[RPBE ΔSCF on r2SCAN+rVV10 geometries] pristine (001) facet of C54-type TiSi₂, surface Si atom (bonded to Si and 4 Ti, and to Ta of the adsorbate; level with the adsorbate-free surface's top heavy atom; one of 2 alike) beside reacted Ta(NtBu)(NEt2)3 (split into C12H29N3Ta (on Si and Ti) and C4H10N (on Si and Ti)), adsorption density 0.64 nm⁻² (remark: its lab check passed, but had no case like this; the thin slab distorts; the surface is metastable, as it has a lower form; other products may be lower): core-level Si 2p3/2 binding energy (from the Fermi level, calibrated to one measured line) = 98.68 eV, core-level Si 2p3/2 binding-energy shift (relative to the substrate's own line) = -0.39 eV
[PBE0-D3(BJ)] gas-phase reaction AlI3 → AlI2 + I (remark: not checked against measurements): reaction enthalpy at 298 K = 313.1 kJ/mol, reaction entropy at 298 K and 1 bar = 141 J/(mol K)
[r2SCAN+rVV10] pristine Mo(110), bis(ethylbenzene)molybdenum adsorbed on a full inhibitor layer of acetic acid (bound by AcOH → C2H3O* + O* + ½ H2; 3.9 per nm²), supercell area of 1.54 nm² (remark: not checked against measurements): molecular adsorption energy (negative if bound) = -1.27 eV
[r2SCAN with a full core hole] amorphous mixed oxide of indium, gallium and zinc in the atomic proportions 1:3:2, O atom (neighbours Ga at 1.81 Å (which has 3 O), Ga at 1.90 Å (4 O), Zn at 2.09 Å (4 O); 2.7 Å from the defect) at an O vacancy (charge +2; the missing O was bonded to 2 Ga and 1 Zn; nearest metals Ga at 2.3 Å, Zn at 2.7 Å, Ga at 3.2 Å, Ga at 3.4 Å and Zn at 3.5 Å) (remark: such values missed their lab check; a learned potential made the glass): shift of the onset of the O K-edge absorption (relative to the same atom without the defect) = -1.27 eV, shift of the centroid of the O K-edge absorption (relative to the same atom without the defect) = -0.18 eV
[HSE06] V_O near the a-Al₂O₃/a-InGaZnO₄ interface, 2.0 Å into the amorphous Al2O3 from interface 2, total charge +2, reaction: H in the O vacancy + H on a nearby anion → the vacancy + H2 (remark: one path at one site in one model; may include a change elsewhere in the stack; the reactants have a lower arrangement; not checked against measurements): forward barrier = 0.30 eV, reaction energy (final less initial state) = -0.45 eV
[B3LYP-D4/C-PCM] second transition state in the aqueous oxidation of the Si-Si bond of Si(GeH3)2(OH)-SiH3 (a cluster model of SiGe) by peracetic acid, 3 further explicit waters, etchant at 1 mol/L, multistep oxidation; at this point: Si-O forms, Si-Si breaks and O-O breaks: Si-Si distance (bond to the leaving group) = 2.399 Å, magnitude of the imaginary frequency = 408 cm-1
[RPBE ΔSCF on r2SCAN+rVV10 geometries] bare cubic TaN(100), distorted, Hf atom (bonded to 4 Cl, and to N of the surface) of intact adsorbed HfCl4, coverage 0.65 per nm² (remark: not checked against measurements; the thin slab distorts; the surface is metastable, as it has a lower form; the slab is probably too thin, so it may be 0.4 eV off; less sure for a transition metal in a compound): core-level Hf 4f7/2 binding-energy shift (relative to Hf bonded to 4 Cl in gaseous HfCl4, after adding the adsorbate-free surface's work function) = -5.22 eV
[rev-vdW-DF2] reaction HMe-amd* → Me-amd* + H* on Al/Ni-terminated NiAl(110), HMe-amd: N,N'-dimethylacetamidine, Me-amd: N,N'-dimethylacetamidinate (remark: not checked against measurements): reaction energy (each species adsorbed separately) = -0.33 eV
[r2SCAN+rVV10 on rev-vdW-DF2 geometries] clean platinum (111) surface, ordered monolayer of the thiol C12H10S (R-SH → RS* + ½ H2, R = biphenyl-4-yl), 2-molecule cell, 4.28 molecules/nm² (remark: not checked against measurements): reaction energy per molecule (from the uncoated surface and the gas, negative if favourable) = -2.22 eV, work function of the uncoated surface = 5.84 eV
[ωB97M-V/SMD//B3LYP-D4 with no outer waters] aqueous [Ta(C4H2O4)(OH)3(H2O)], octahedral, singlet, ligand bound by 2 carboxyl O; ligand, in any protonation state: maleate: HOMO energy = -10.323 eV, LUMO energy (may be a diffuse state) = 0.000 eV, continuum solvation energy = -169.4 kJ/mol, dipole moment = 12.59 D
[PBEsol] rocksalt MgO with 4 Mg replaced by Be in a supercell of 16 formula units, one quasi-random cell, (001) film clamped to the lattice of VN, space group P1, pseudocubic axes a ≤ b (remark: the same calculation in PBEsol on the r2SCAN+rVV10 structure missed its lab check): optical permittivity along a = 3.17, optical permittivity along b = 3.18, optical permittivity along c = 3.21
[r²SCAN] cubic copper [Fm3̄m], Ag_Cu + H_i defect complex, separated by 3.12 Å, 3 host atoms adjacent to both, 6 Cu around H, 108-site supercell: change in the relaxation volume on pairing = -0.2 Å³, largest displacement of a host atom = 0.08 Å, Bader charge of Ag = -0.18 e, shortest Ag-Cu distance = 2.59 Å, displacement of Ag off the lattice site = 0.01 Å, Bader charge of H = -0.28 e